ordered Hf0.25Zr0.25Ti0.5N (I-4m2, no. 119) by GGA-PBEsol → lowest zone-centre optic mode frequency (negative when imaginary) 148.6 1/cm, ρph(300 K) in the ab plane 20.25 micro-ohm cm, c-axis resistivity due to electron-phonon scattering at room temperature 21.82 micro-ohm cm, λep 0.832, electron mean free path λ (300 K) 3.457 nm